First-principles data

At the HSE06 hybrid DFT level, Mn on Hf's site in monoclinic HfO2 [P21/c] (charge +1, spin 2, about C1 symmetry, nucleus: O with 1 Mn at 1.93 Å and 2 Hf at 2.14 to 2.24 Å, 1.93 Å from the atom with the most spin) (remark: the ground state is unsure) shows a principal ¹⁷O hyperfine value (smallest in size) of -2.37 MHz, a principal ¹⁷O hyperfine value (middle in size) of -7.91 MHz, a principal ¹⁷O hyperfine value (largest in size) of 8.09 MHz and a core-polarization part of the isotropic ¹⁷O hyperfine coupling of 1.39 MHz.

At the RPBE//rev-vdW-DF2 level, the reaction Ta((CH3)3CN)(N(CH3)2)3(NH2)* → Ta((CH3)3CN)(N(CH3)2)2(NH2)* + N(CH3)2* on N-terminated ε-TaN(10-11) shows an activation barrier from the adsorbed reactant of 0.63 eV.

According to r2SCAN + Boltzmann transport with a constant mean free path, B2 RhBe (r2SCAN lattice parameters and atomic positions) (remark: not checked against measurements) has a transverse orbital magnetoresistance Δρ/ρ (averaged over three axes, with field times mean free path at 100 T nm) of 0.22 %, a transverse orbital magnetoresistance Δρ/ρ (averaged over three axes, with field times mean free path at 1000 T nm) of 10 %, a longitudinal orbital magnetoresistance Δρ/ρ (averaged over three axes, with field times mean free path at 100 T nm) of 0.052 % and a longitudinal orbital magnetoresistance Δρ/ρ (averaged over three axes, with field times mean free path at 1000 T nm) of 1.7 %.

According to r2SCAN meta-GGA, an O atom (bonded to 2 Ga and 1 Zn; 2.81 Å from the defect) at interstitial H (charge -1; as a hydroxyl; nearest metals Ga at 2.3 Å, Zn at 2.4 Å, Zn at 2.7 Å, Ga at 2.8 Å and In at 2.9 Å) in reduced-density amorphous InGaZnO4 (ρ = 5.53 g cm⁻³) (remark: such values missed their lab check; a learned potential made the glass; metals trap two of the electrons, and in HSE06 such forms are almost never as stable as charge +1) has a quadrupole coupling C_Q of ¹⁷O of 5.27 MHz and a field-gradient asymmetry η of 0.29.